Crystal & Symmetry & Case & Functional & Result \\
\hline
tetragonal La2Zn5Al3 & P-4m2, #115 & neutral He_i, 30 atoms per supercell & r2SCAN meta-GGA & mean density of states in a window of roughly ±0.4 eV centred on E_F 0.358 states/eV per atom \\
tetragonal Ta2Pd18In3Ga & I4/mmm, #139 & - & MACE-MPA-0 (machine-learned potential) & K_0 161 GPa \\